HISS+SOC gives WCo2Si3 (P-4m2, tetragonal) a computed smallest valence-to-conduction band gap at the same k-point of 1.103 eV and an orientationally averaged effective hole mass (harmonic average) of 0.362 m_0. r²SCAN gives Cd2RbCsAs2 (P4mm, tetragonal) (remark: doubtful: two programs disagree under PBEsol) a κ_L along the c axis at 300 K of 0.574 W/m-K. SevenNet-0 (machine-learned potential) gives AuCoP (P4/nmm, tetragonal) (remark: without LO-TO splitting) a top zone-centre optical mode of 383 cm^-1. r²SCAN gives ordered Sn0.5Si0.5O2 (Cmmm, orthorhombic) (-4.5% biaxial (001) strain at constant perpendicular cell length) a strain energy E_s of 85.25 meV/atom and a direction-averaged in-plane stress σ_ip (positive for tension) of -33.68 GPa. LAK gives MoWTa2C2 (Pm, monoclinic) a density of states within about 0.2 eV of the Fermi energy of 0.405 states/eV per atom. DD-r2SCANH gives Hf3SnO8 (P-43m) a computed bandgap of 6.47 eV. PBEsol gives Ag4C2S5O (P1) an elastic-constant Debye temperature T_D of 175.8 K. PBEsol gives Cu4Sr3BaSb4 (C2/m, monoclinic) a volume per atom of 25.9 Å³/atom. r²SCAN predicts that ordered In0.2Al0.8N (R3m, rhombohedral) has an a of 3.170 Å, a unit-cell edge length c of 39.28 Å, a density ρ of 4.268 g/cc and a ⟨d_NN⟩ of 1.903 Å. r2SCAN+D3(BJ)-ATM gives MgSr5O6 (C2/m, monoclinic) (remark: doubtful) an orientationally averaged effective hole mass (harmonic average) of 0.923 m_0. PBEsol predicts that ReCaF6 (R-3, rhombohedral) ((11-20) biaxial strain, ε = +1%) has a net magnetization of 0.38 μB per atom. LDA gives Ti2WNi (Fm-3m) a volume per atom of 13.8 Å³/atom.